Calculated properties

* Na8Tl7Ni8ScF48 (P312), (0001) surface: r²SCAN γ_surf 0.30 J/m2
* SrAg(001) surface (#62): r²SCAN γ_surf 0.52 J/m2
* NdAlGe (I41md), (101) surface: r²SCAN γ_surf 1.16 J/m2
* Ta2W5(10-14) surface (#166): r²SCAN γ_surf 3.65 J/m2
* MnV2O5(110) surface (#63): r2SCAN+U γ_surf 0.91 J/m2
* La27Pt17Ge (P1), (001) surface: r²SCAN γ_surf 0.83 J/m2
* La7CrTi8Sb8O48(10-10) surface (#149): r²SCAN (remark: may be polar) γ_surf 1.30 J/m2
* CaCuGe2O6 (C2/c), (110) surface: r²SCAN γ_surf 0.85 J/m2